DFT results

r²SCAN run on cadmium mercury selenide CdHgSe2 (Cm) finished: average distance from Hg to its 4 nearest neighbors = 2.677 Å
r²SCAN run on Cd2Hg2SSeTe2 (Cmm2) finished: average distance from Hg to its 4 nearest neighbors = 2.739 Å
r²SCAN run on Cd2Hg2S3Te (Pc) finished: average distance from Hg to its 4 nearest neighbors = 2.639 Å, average distance from Cd to its 4 nearest neighbors = 2.623 Å
r²SCAN run on MgHg3Zn2S2Se4 (P1) finished: average distance from Hg to its 4 nearest neighbors = 2.638 Å
r²SCAN run on beryllium cadmium mercury telluride BeCdHg3Te5 (P1) finished: average distance from Hg to its 4 nearest neighbors = 2.844 Å
r²SCAN run on La2Ag2ZnHgGa4 (C222) finished: average distance from Hg to its 4 nearest neighbors = 2.724 Å